Computed values

Calculations on AgPd$_3$Zn (space group C2/m) with PET-MAD-S 1.6 (machine-learned potential) yield a lowest optical phonon at the zone centre (negative if imaginary) of 62.30 cm⁻¹.

With PET-OMat-S (machine-learned potential), we obtain for AgZr$_5$ (space group P4/mmm) a lowest optical phonon at the zone centre (negative if imaginary) of 65.62 cm⁻¹.